Computed values

Formula  Symmetry  Method  Mean atomic volume [Å³/atom]
tetragonal TaV₂Mo₂C₃  I4/mmm  GGA-PBEsol  11